Simulation summary

[BEEF-vdW on rev-vdW-DF2 geometries] 4H-polytype SiC(0001) with every topmost Si atom bearing one OH, ordered monolayer of the silanetriol C10H7F17O3Si (O-H* + R-Si(OH)3 → O-Si(OH)2R* + H2O, R = 1H,1H,2H,2H-perfluorodecyl), Γ = 2.44 molecules nm⁻², 1/cell (remark: not checked against measurements; on the hexagonally stacked one of this polytype's two terraces; the silanes aren't cross-linked): per-molecule reaction energy ΔEr (from the uncoated surface and gaseous reactant, ΔEr < 0 favorable) = -1.13 eV
[collision-limit rate theory on r2SCAN-D4//ωB97X-D3(BJ)] WBr5 + AlCl3 → WBr4Cl + AlBrCl2 (gas-phase ligand exchange) (remark: not checked against measurements; no saddle was found, and the real rate may be far lower; strong spin-orbit coupling is left out): upper-bound log₁₀[k∞(100 °C)/(cm³ molec⁻¹ s⁻¹)] = -9.8, upper-bound log₁₀[k∞(200 °C)/(cm³ molec⁻¹ s⁻¹)] = -9.8, upper-bound log₁₀[k∞(300 °C)/(cm³ molec⁻¹ s⁻¹)] = -9.7, upper-bound log₁₀[k∞(400 °C)/(cm³ molec⁻¹ s⁻¹)] = -9.7
[DFT-PBEsol] a-InGaZnO4 terminated by OH at an areal density of 6.9 nm⁻², band of the O-H stretch of OH bonded to Ga (one mode per cell) at the reacting site after the step O-AlCl2* + H2O → O-AlCl(OH)* + HCl (earlier: AlCl3 monomer binds at O-H and loses Cl as HCl), slab model with a cell area of 1.2 nm² (remark: not checked against measurements; one small patch, and a learned potential made the glass; the product may have lower forms): per-cell infrared absorption intensity for light polarized normal to the surface = 12 km/mol
[DFT-HSE06] tetragonal GeO2, point defect Y_Ge, charge 0, spin 1/2, about Cs symmetry, nucleus: Y with 8 O at 2.05 to 3.02 Å, part of the defect, 2.3 Å from the atom with the most spin (remark: the isotropic part lacks core polarization): ⁸⁹Y Fermi contact coupling a_iso = 4.37 MHz, axial component b of the ⁸⁹Y hyperfine tensor (where A∥ = a + 2b) = 0.25 MHz
[RPBE on r2SCAN geometries] cubic ZrN (#225), point defect Sc_Zr (remark: not checked against measurements): solution energy of Sc relative to bulk Sc and bulk Zr = -0.54 eV
[HSE06 ΔSCF on r2SCAN+rVV10 geometries] bare Si(111) reconstructed 2×2 with adatoms and rest atoms, surface Si atom (bonded to 3 Si, and to Zr of the adsorbate; 1.1 Å below the adsorbate-free surface's top heavy atom) beside reacted ZrCl4 (split into Cl3Zr (on Si) and Cl (on Si)), coverage 0.65 × 10¹⁴ cm⁻² (remark: its lab check passed, but had no case like this; the real surface's full reconstruction is left out; other products may be lower): EB(Si 2p3/2) (adsorbate-free surface E_vac = 0, calibrated to one experimental line) = 103.94 eV, binding energy offset of the silicon 2p3/2 photoemission peak from the substrate's own peak = -0.17 eV
[HISS] threefold-coordinated Si atom with one dangling bond and three Si neighbours, near the interface between HfSiO4 and Si(001), 0.5 Å into the Si from interface 2, the lower (001) face of Si against HfSiO4, total charge 0, reaction: Si-F + H2O → Si-OH + HF (remark: one path at one site in one model; an end point may not be fully relaxed; not checked against measurements): energy of the initial state with respect to a lone neutral passivated site and a free H2O molecule = 0.03 eV, saddle-point energy measured from the neutral passivated site and a gas-phase H2O molecule at infinite separation = 0.66 eV, final-state energy EFS measured from the neutral passivated site and gas-phase H2O at infinite separation = -0.02 eV
[rev-vdW-DF2] Al-terminated Al3Ti(110) with subsurface interstitial S, areal sulfur concentration 1.4 nm⁻², lowest-energy configuration with the atom 2.15–5 Å below the surface (remark: this method missed its lab check on pure metals; metastable, as a structure with a displaced host atom lies over 1 eV lower): E_abs (S reference: H2S(g) − H2(g), exothermic if < 0) = 1.59 eV, E_rel with respect to S_ads = 3.70 eV
[r2SCAN ΔSCF on r2SCAN+rVV10 geometries] α-cristobalite SiO2(101) slab terminated by 2.4 Me3SiO and 2.4 OH groups per nm² of surface, C atom (in a molecule with no bond to the surface; bonded to H, 2 C and Hf; one of 8 alike) of intact adsorbed Hf(MeCp)2Me(OMe), coverage 0.61 × 10¹⁴ cm⁻² (remark: its lab check passed, but had no case like this; one of several forms of this termination): EB(C 1s) (adsorbate-free surface E_vac = 0, calibrated to one experimental line) = 289.00 eV
[r2SCAN+rVV10] In at the coincidence interface of Cu(111) with two sheets of graphene, most stable site, one solute atom per 0.66 nm², matched at 12:13 surface cells, rotated by 16.1°, graphene strained by -1.5% and -1.5% (remark: an idealized interface, with no sites tried inside the graphene): shortest In-Cu distance from the solute = 2.61 Å, shortest In-C distance from the solute = 3.03 Å, Bader charge on the In solute atom = 0.40 e, In solute Voronoi volume = 16.3 Å^3
[r2SCAN ΔSCF on r2SCAN+rVV10 geometries] pristine anatase TiO2(101), I atom (bonded to Ti of the surface) of reacted SiH2I2 (split into H2ISi (on O and Ti) and I (on Ti)), coverage 0.86 × 10¹⁴ cm⁻² (remark: its lab check passed, but had no case like this; other products may be lower): EB(I 3d5/2) (adsorbate-free surface E_vac = 0, calibrated to one experimental line) = 623.88 eV
[HISS] C substituting for Si, plus added H, near the SiO2/4H-SiC(11-20) interface, 2.3 Å on the 4H-SiC side of interface 1 (remark: one site in one model; its depth differs with its charge; not checked against measurements): Eb(H) at constant q = +1 (vs. free H atom, Eb > 0 means bound) = 3.59 eV, binding energy with respect to free atomic hydrogen (positive when bound) for EF at the valence band edge of 4H-SiC = 3.59 eV
[BEEF-vdW on rev-vdW-DF2 geometries] clean Al(111), ordered monolayer of the carboxylic acid C13H23F3O2 (R-COOH → RCOO* + ½ H2, R = 12,12,12-trifluorododecyl), Γ = 4.84 molecules nm⁻², 1/cell (remark: this kind of calculation missed its lab check; such changes were mostly too negative; a thicker slab binds a little more weakly): ΔΦ = 0.00 eV
[r2SCAN+rVV10] bare rutile SnO2(110), etch step *SnF2 + HF(g) → *SnF2-F + H (on 1 O) (HF splitting its H-F bond; once the site has reacted with 2 HF), 1.29 nm² cell (remark: sensitive to the slab's thickness): bond length d_Sn–F in the product for the bond formed in the reaction = 2.05 Å
[r2SCAN+rVV10] wurtzite ZnO(0001) surface bearing 5.6 bridging OH groups per nm², etch step *Zn + *OH + HF(g) + HF(g) → *Zn-F + HF(g) + H2O(g) (HF turning OH into H2O, with a second HF as the proton's relay), lateral cell size: 1.08 nm² (remark: the polar slab has an unscreened field): outward surface dipole change per cell from before to after the step, with any gas-phase product removed = -0.37 e Å
[r2SCAN+rVV10] Ge(100)-(2×1) with coadsorbed OH and H (one pair per dimer, all OH along one edge of the dimer row), band of the Ge-O stretch of OH bonded to Ge (3 modes per cell) at the reacting site before the step O-H* + MoO2Cl2 → O-MoO2Cl* + HCl, slab model with a cell area of 1.3 nm²: harmonic wavenumber of the lowest mode in the band = 646 cm^-1, harmonic wavenumber of the highest mode in the band = 665 cm^-1